When an O vacancy with added F near the interface of La-doped HfO2/SiO2 on Si(001) (0.2 Å into the amorphous HfO2 from interface 2, the first interface of SiO2 with HfO2) is calculated with hybrid DFT (HSE06) (remark: one site in one model; includes a wider rearrangement of the stack; a lower structure may be missing; not checked against measurements), the energy of passivation with F<sub>2</sub> molecules as the source or sink of atoms (E<sub>F</sub> midway between the Si VBM and CBM, negative if exothermic) is -3.75 eV and the HF passivation energy E<sub>pass</sub> with 1/2 H<sub>2</sub> evolved (E<sub>F</sub> = E<sub>v</sub> + E<sub>g</sub>/2 of Si, exothermic if negative) is -0.84 eV.